Computed values

cubic Si in Fd-3m, N on Si's site at the Lomer edge dislocation, Burgers vector 1/2⟨110⟩, line along ⟨110⟩, glide plane (001), core structure: 5/7 ring, one defect per 15.4 Å of line by r2SCAN meta-GGA (remark: the crystal between the cell's cores is strongly sheared) -> distance from N to its nearest atom (in the bulk, charge 0) 1.84 Å, Löwdin charge of N (in the bulk, charge 0) -0.86 e, Hirshfeld moment of N (in the bulk, charge 0) 0.07 μB, relaxation volume (in the bulk, charge 0) -18.7 Å³